DFT results

Compound; Case; Theory; Remark; Calculated median gap at Γ with tail states [eV]
Y2Si2O7 in the amorphous state; across 5 models of 110 atoms each; PBE0-D3(BJ) on r2SCAN+rVV10 geometries; a learned potential made the glass; 6.71